Calculated properties

Formula & Space group & Case & Theory & rms displacement u$_{rms}$ of atoms from their lattice sites [Å] & max. principal strain vs. ideal crystal of equal volume, any cell, ±2 % points [%] \\
\hline
W & Im-3m & randomly placed Ir atoms on W sites, 12.0 per 100 lattice sites & PBEsol & 0.08 & 0.3 \\
Al3Sc & Pm-3m & randomly placed Pd atoms on Al sites, 12.0 per 100 lattice sites, or 16% of the Al sites & PBEsol & 0.09 & 0.2 \\
Cu & Fm$\bar{3}$m & niobium atoms randomly occupying copper lattice sites, 5.8 per 100 lattice sites & PBEsol & 0.08 & 0.5 \\